DFT results

Within DFT-HSE06, O on C's site next to a vacancy of Si in 3C-SiC (F-43m) (3C polytype, charge +1, spin 3/2, about C3v symmetry, nucleus: C with 3 Si at 1.84 to 1.85 Å, with the most spin, mean of 3 alike) (remark: a state with opposed spins is lower; not HSE06's ground state) is found to have an A(¹³C) principal value (smallest in magnitude) of 13.3 MHz, a middle principal component of the carbon-13 HFC tensor (ordered by magnitude) of 13.5 MHz, a largest-magnitude principal value of the ¹³C hyperfine tensor of 77.8 MHz and a core-polarization contribution to the ¹³C isotropic hyperfine coupling constant of -24.6 MHz.